a rearranged form of hydroxylated hexagonal La2O3(0001), with OH, after adsorbing 1.7 HF per nm² (1.20 nm² cell) was studied in r²SCAN+rVV10 (remark: a rebuilt layer, which a real surface needn't reach; from a provisional projection), where its mean F-La ICOHP (added F bonded to 4 La, with at least one of those over 0.6 Å above it) equals -2.10 eV and its mean F-La bond order ICOBI (added F bonded to 4 La, with at least one of those over 0.6 Å above it) equals 0.23.